Calculated properties

Q: What does PET-MAD-S 1.6 (machine-learned potential) give for tetragonal Si₂Ta₂TiZr (space group P4mm)?
A: The formation energy is -0.64 eV per atom.

Task: estimate the r2SCAN result for hexagonal LiNaTe (space group P6̄2m).
Answer: formation energy -1.17 eV per atom

Q: What does PET-OMAD-S (machine-learned potential) give for MgPb4S5 (space group Immm)?
A: The formation energy is -0.70 eV per atom.

Task: estimate the r2SCAN result for monoclinic Cu₂GeSe₃TeZn (space group Cm).
Answer: formation energy -0.37 eV per atom

Task: estimate the HSE06 result for orthorhombic MoNi₅ (space group Cmmm).
Answer: formation energy 0.15 eV per atom

Task: estimate the LDA result for tetragonal MgPd₂Y (space group P4/mmm).
Answer: formation energy -0.79 eV per atom

Q: What does r2SCAN give for CuAu-I Ga₀.₅Al₀.₅As?
A: The formation energy is -0.54 eV per atom.

Q: What does LDA give for monoclinic BiLaRb₂Te₄ (space group P2/m)?
A: The formation energy is -1.04 eV per atom.